Calculated properties

- orthorhombic intermetallic Zr₂Pd₂Au (Cmcm, #63): r2SCAN total magnetic moment per atom 0.00 μB per atom
- LiNdTi2O6 (Pmc21): DD-r2SCANH (remark: 4f levels left out) DD-r2SCANH minimum direct gap minus fundamental gap 0.08 eV
- triclinic gadolinium bromide tungstate (GdWO₄Br) (P1̄, #2): r2SCAN+U bulk modulus B 46 GPa
- tetragonal magnesium tin phosphide (MgSnP₂) (I4̄2d, #122), (100) surface: r2SCAN+rVV10 surface energy 0.97 J m⁻²
- orthorhombic platinum zirconium sulfide (Pt₃₁ZrS₃₂) (Imm2, #44): r2SCAN formation energy per atom -0.56 eV per atom
- monoclinic rhodium triiodide (RhI₃) (C2/m, #12): r2SCAN+rVV10 theoretical density 6.14 g/cm³, energy relative to competing phases -236 meV atom⁻¹, energy of cohesion 2.87 eV per atom; vs experiment: density 6.4 g/cm³ (monoclinic, 298 K)
- tetragonal lanthanum aluminum oxide (La₄Al₃O₁₀) (I4/mmm, #139): r2SCAN+rVV10 total magnetic moment per atom 0.00 μB per atom
- quaternary Heusler VFeCoAl (F-43m): r2SCAN volume 11.8 Å3/atom
- tetragonal calcium silver oxide (CaAg₂O₄) (I4₁/a, #88): r2SCAN theoretical density 5.99 g/cm³, energy relative to competing phases -63 meV atom⁻¹, energy of cohesion 3.84 eV per atom
- tetragonal thorium platinum germanide (ThPt₂Ge₂) (P4/nmm, #129), (102) surface: r2SCAN vacuum work function 4.16 eV
- hexagonal Al4 C4 Ge1 (P6₃mc, #186): the study of doping limits (r2SCAN, against HSE06's band edges) n-type doping limit below the conduction band minimum 1.17 eV, EF − EV at the p-type doping limit 0.16 eV
- trigonal Hf1 O48 Pt7 Sr8 Te8 (P312, #149): r2SCANh theoretical band-gap energy (incl. SOC) 3.61 eV, theoretical density 6.57 g/cm³, energy relative to competing phases 0 meV atom⁻¹
- monoclinic silver tin arsenide (AgSn₂As₃) (Cc, #9): r2SCAN+rVV10 theoretical density 5.75 g/cm³, energy relative to competing phases 39 meV atom⁻¹, energy of cohesion 3.22 eV per atom, total DOS at the Fermi energy 0.01 per eV per atom
- rhombohedral lithium silicide (Li₆Si) (R3̄m, #166): r2SCAN theoretical bandgap 0.00 eV
- K3Sc(PO4)2 (P-3m1): r2SCAN+rVV10 splitting between the lowest and next conduction bands at the conduction band minimum 0.21 eV, closest approach in energy of the top valence band to the next lower band around the VBM 0.00 eV, effective hole mass mh* along the direction of smallest mass 3.13 m₀, mh* along the heaviest direction 5.86 m₀, energy separation between the VBM and the opposite-spin valence band edge 0.00 eV, vertical energy spacing from the valence band edge to the next band below 0.00 eV
- tetragonal intermetallic ScMgAl₂ (P4/mmm, #123), (100) surface: r2SCAN+rVV10 surface energy 1.45 J m⁻²
- tetragonal intermetallic Fe₃Ni₅ (I4/mmm, #139): r2SCAN formation energy per atom -0.11 eV per atom
- rhombohedral sodium copper fluoride (Na₃CuF₆) (R3̄, #148), (011̄2) surface: r2SCAN+U+rVV10 surface energy 0.54 J m⁻²
- triclinic copper(II) metavanadate (CuV₂O₆) (P1̄, #2): HSE06 theoretical bandgap 3.32 eV
- rhombohedral intermetallic Ti₂Co₁₁ (R3̄m, #166): r2SCAN bulk modulus B 189 GPa
- monoclinic Cu2 Hg1 S1 Se3 Sn1 (Cm, #8): HSE06 theoretical Eg^dir 0.41 eV, theoretical band-gap energy (incl. SOC) 0.36 eV
- tetragonal magnesium germanium diarsenide (MgGeAs₂) (I4̄2d, #122): r2SCAN+rVV10 formation energy per atom -0.34 eV per atom
- monoclinic barium lanthanum gallium oxide (Ba₆La₂Ga₄O₁₅) (Cc, #9), (111̄) surface: r2SCAN (remark: with the H2O split) ΔE_ads of H₂O -1.80 eV
- PrZr6Sb7O24 (P1), (101) surface: r2SCAN surface energy 1.00 J m⁻²
- Sc3P2Se (P-3m1): r2SCAN modulus of rigidity (G) 68 GPa, elastic modulus (E) 165 GPa
- orthorhombic Er1 N1 O4 (Aem2, #39): HSE06 (remark: 4f levels left out) theoretical Eg^dir 4.79 eV, theoretical band-gap energy (incl. SOC) 4.56 eV
- triclinic calcium zirconium tin oxide (Ca₁₆Zr₁₅SnO₄₈) (P1̄, #2): r2SCAN0 theoretical bandgap 6.93 eV
- orthorhombic intermetallic ScAl₂ (Cmmm, #65): r2SCAN volume 18.0 Å3/atom
- triclinic ordered Ga₀.₅Al₁.₅O₃ (P1̄, #2), Mg(Ga) defect: r2SCAN, against HSE06's band edges acceptor charge transition level referenced to the VBM 1.71 eV, ionisation energy of the defect's deepest level with respect to the closer band edge 1.71 eV
- SrZr4Se8 (R-3m): r2SCAN+rVV10 formation energy per atom -1.70 eV per atom
- cubic barium vanadium oxide (Ba₆VO₈) (Fm3̄m, #225): r2SCAN modulus of rigidity (G) 41 GPa, elastic modulus (E) 106 GPa
- LiPd2Tl (I4/mmm): r2SCAN theoretical density 10.89 g/cm³, energy relative to competing phases -38 meV atom⁻¹, energy of cohesion 3.37 eV per atom, total DOS at the Fermi energy 0.23 per eV per atom